DFT results

formula; symmetry; method; mean distance from the Sn site to its 6 nearest neighbours [Å]
monoclinic SnTi₂Se₆; No. 12; r²SCAN+D3(BJ); 2.683
monoclinic In₂SnSe₃; No. 11; r²SCAN+rVV10; 3.014
monoclinic WSn₃S₇Te; No. 6; r²SCAN+rVV10; 2.633
SnZrTiSe6; Cm; r²SCAN+rVV10; 2.705
monoclinic SnPtS₂Se₂; No. 6; rev-vdW-DF2; 2.693
monoclinic K₂CaSnSe₄; No. 10; HSE; 2.764
monoclinic Sr₂CaSn₃O₉; No. 6; r²SCAN; 2.064
HfZrSn2S4Se4; C2/m; rev-vdW-DF2; 2.605
Sn7Se6Te; C2/m; r²SCAN; 3.037
monoclinic Sn₄S₆TeSe; No. 6; r²SCAN+D3(BJ); 2.704
monoclinic Bi₅SnS₅; No. 12; r²SCAN; 2.987
monoclinic Sn₄SeS₃Te₄; No. 8; r²SCAN+D3(BJ); 2.781